DFT results

When monoclinic NbO₈ScTaY [P2, No. 3] is calculated with MACE-MPA-0 (machine-learned potential), the cell volume per atom is 12.6 A^3/atom.
We ran PET-MAD-S 1.6 (machine-learned potential) on tetragonal MgPb₂Sn₂Te₅ [P4mm, No. 99] and found that its cell volume per atom is 31.8 A^3/atom.
We ran LAK on CaZrPd4P4 [C2/m] (-0.5% biaxial strain in the (100) plane) and found that its calculated E_gap is 0.00 eV.
When Na5AuSb2 [R-3m] is calculated with PBE, the cell volume per atom is 28.0 A^3/atom.